freestanding HfO<sub>2</sub> membrane with (100) faces and 16 cation layers, derived from the tetragonal P42/nmc polymorph, indexed with a = 3.6 Å, b = 3.6 Å, c = 5.2 Å, no adsorbates
functional: r²SCAN+rVV10
remark: not checked against measurements
out-of-plane distance between metal-ion layers 1 and 2, numbered from each free surface and averaged over the two: 1.188 angstrom
out-of-plane distance between metal-ion layers 2 and 3, numbered from each free surface and averaged over the two: 2.401 angstrom
out-of-plane distance between metal-ion layers 3 and 4, numbered from each free surface and averaged over the two: 1.422 angstrom
out-of-plane distance between metal-ion layers 4 and 5, numbered from each free surface and averaged over the two: 2.093 angstrom
out-of-plane distance between metal-ion layers 5 and 6, numbered from each free surface and averaged over the two: 1.600 angstrom
out-of-plane distance between metal-ion layers 6 and 7, numbered from each free surface and averaged over the two: 1.921 angstrom

unsupported 8-cation-layer (111) slab cleaved from ferroelectric o-ZrO<sub>2</sub> (Pca21), P<sub>s</sub> along c, 1 × (OH⁻ on the + face, H⁺ on the − face) adsorbed per cell of area 46 Å²
functional: r²SCAN+rVV10
remark: not checked against measurements
interplanar spacing of cation planes 1 and 2, indexed from the surface the polarization points toward: 2.975 angstrom
interplanar spacing of cation planes 2 and 3, indexed from the surface the polarization points toward: 2.958 angstrom
interplanar spacing of cation planes 3 and 4, indexed from the surface the polarization points toward: 2.964 angstrom
interplanar spacing of cation planes 4 and 5, indexed from the surface the polarization points toward: 2.966 angstrom
interplanar spacing of cation planes 5 and 6, indexed from the surface the polarization points toward: 2.966 angstrom
interplanar spacing of cation planes 6 and 7, indexed from the surface the polarization points toward: 2.971 angstrom

vacuum-separated Hf<sub>0.5</sub>Zr<sub>0.5</sub>O<sub>2</sub> (-111) slab containing 5 cation layers and constructed from the monoclinic structure (space group P21/c), alternating Hf and Zr planes, in-plane lattice parameters relaxed, as-cut areas used, clean surfaces
functional: r²SCAN+rVV10
remark: not checked against measurements
out-of-plane distance between metal-ion layers 1 and 2, numbered from each free surface and averaged over the two: 3.179 angstrom
out-of-plane distance between metal-ion layers 2 and 3, numbered from each free surface and averaged over the two: 3.171 angstrom